Formula & Space group & System & Method & Remark & Result \\
\hline
zinc-blende SiGe & F-43m & Ta on Si's site, an ordered alloy, in its lowest form at each charge & r2SCAN meta-GGA & not checked against measurements & acceptor level (0/-1) above E_v 0.39 eV; pressure coefficient of the (0/-1) charge transition level with respect to the valence band edge 1 meV/GPa; pressure coefficient of E_C − ε(0/-1) -18 meV/GPa \\
a-In–Ga–Zn–O with cation ratio In:Ga:Zn = 2:2:1 & - & Ga atom (bonded to 5 O at 1.86 to 2.06 Å) (the 3rd highest in coupling of 3 such), defect-free, quenched sample 5 & HSE06 on r²SCAN geometries & such values missed their lab check; a learned potential made the glass; the sign means little, as η is near 1 & ⁷¹Ga C_Q -13.1 MHz \\
bare Mo(110) & - & reaction Mo(CO)6 → Mo(CO)5* + CO* at a full inhibitor layer of acetylacetone (enol) (bound by Hacac → C5H7O2* + ½ H2; 3.3 per nm²), 1.54 nm² cell, gas at 10 Pa & transition-state theory on r²SCAN+rVV10 & not checked against measurements; from a constrained structure, not a true saddle; with estimated vibrations & activation energy for reaction out of the adsorbed state from the Arrhenius equation at 250 °C 1.22 eV; log10 A (s⁻¹), reaction from the adsorbed state, 250 °C 9.0; decadic logarithm of the rate coefficient in s⁻¹ for reaction out of the adsorbed state at 250 °C -2.8; base-10 logarithm of the reverse rate coefficient in s⁻¹ at 250 °C 8.8; log10 of the one-way (forward) rate per site in s⁻¹ at 250 °C, with no reverse reaction -11.6 \\
Zn2SiO4 with an amorphous structure & - & reaction Zn-O + H2O → Zn-OH + H-O of one molecule with one Zn-O bond, at one 2.07 Å bond picked as typical, with the attacked Zn bonded to 5 O, and the leaving O to 1 Si and 3 Zn at angles of 96°, 117° and 121° to the bond & rev-vdW-DF2 on r²SCAN+rVV10 geometries & the same calculation in r2SCAN+rVV10 missed its lab check on reaction energies; a learned potential made the glass; other bonds change too; the search is unsure in glasses with a metal & reaction energy relative to the gas-phase molecule and the pristine glass (negative = exothermic) 0.51 eV \\
α-AlF3(01-12) at its fivefold site & - & reaction Al* + F* + H2(g) → AlH* + HF(g) at a top Al atom (originally bonded to 5 F), 1.92 nm² cell & rev-vdW-DF2//r²SCAN+rVV10 & not checked against measurements; a state may be metastable & ligand uptake energy (negative = exothermic) 2.15 eV \\
reaction ring-C6* → chain-C6* on Al-terminated γ-TiAl(110) & - & chain-C6: a chain of bare carbon atoms, ring-C6: a ring of bare carbon atoms & harmonic transition-state theory on r²SCAN+rVV10//rev-vdW-DF2 & the same calculation in rev-vdW-DF2 missed its lab check on barriers; the surface itself rearranges; the slab's lower magnetic state isn't used & log10(k_f/s⁻¹) at 200 °C 7.8; log10(k_f/s⁻¹) at 300 °C 8.8; log10(k_f/s⁻¹) at 400 °C 9.6; log10 k_b(300 °C) in s⁻¹, backward reaction -10.3 \\
(0001) slab in vacuum with 4 cation layers cleaved from bulk wurtzite GaN (space group P6_3mc) & - & bare, faces named by its polarization as cut & HSE06 on r²SCAN+rVV10 geometries & not checked against measurements; the film left that phase as it relaxed, and what it became depends on the search; the k-mesh can miss a band edge & ionization potential (IP) on the positive-polarization side 5.94 eV; ionization energy of the negative polar surface 5.93 eV; E_vac − E_CBM at the positive polar face 2.31 eV; electron affinity E_vac − E_C on the side with negative bound polarization charge 2.29 eV; calculated band gap E_g (counting any surface states) 3.64 eV \\
InMe3 adsorbed on β-Si3N4(0001) with 6.0 NH2 and 6.0 NH per nm² & - & coverage 0.67 per nm², intact & RPA+rSE@PBEsol//r²SCAN+rVV10 & not checked against measurements & ΔE_ads (negative means binding) -1.00 eV \\
tetragonal (P42/nmc) ZrO2 with Gd on 6.25% of the cation sites and compensating vacancies on 1.56% of the O sites & - & clamped to the polar phase's (111) plane at +2% biaxial strain, in its own lowest orientation, one quasi-random Zr30Gd2O63 cell & DFT (PBEsol) & the same calculation in r2SCAN+rVV10 missed its lab check; the tetragonal cell is distorted, and is tetragonal only on average; functionals disagree widely & ⟨ε^S⟩, static relative permittivity 257.5; static ε_zz at fixed strain, z along the film normal and the fourfold axis at about 55° to z 29.8; smallest principal component of the clamped static dielectric tensor 22.3; intermediate principal component of the static permittivity tensor (clamped) 35.2; highest principal static k value at fixed strain 714.9 \\
free-standing (001) slab of polar orthorhombic (Pca21) ZrO2 with 6 cation layers & - & polar axis c, with 2 × (OH⁻ added on the positive face and H⁺ added on the negative face) per 27 Å² cell, faces named by its polarization as cut & LDA on r²SCAN+rVV10 geometries & not checked against measurements; the film left that phase as it relaxed, and what it became depends on the search & slab energy in excess of the bulk crystal and free H2O at 0 K, divided by the total area of both surfaces 0.217 J m-2; ΔE vs. bulk m-phase (P21/c) and free H2O at 0 K 100.3 meV per cation \\
the gas-phase dissociation Ta(NtBu)F3⁻ → Ta(NtBu)F2⁻ + F & - & - & ωB97M-V//ωB97X-D3(BJ) & not checked against measurements & fragmentation energy at 0 K 5.71 eV \\
gas-phase dissociative ionization e⁻ + In(EtCp)Me2 → In(EtCp)Me + CH3⁺ + 2 e⁻ & - & - & r²SCAN-D4//ωB97X-D3(BJ) & not checked against measurements & thermodynamic threshold energy at 0 K 12.39 eV \\